Simulation summary

P impurity at the bcc W Σ7 (321)[-111] symmetric tilt GB (areal solute density 1/0.94 nm⁻²) was studied in DFT-r2SCAN (remark: not checked against measurements), where its free-surface segregation energy from a substitutional site in bulk W (negative if bound) (solute at its most stable site on either fracture surface) equals -4.01 eV.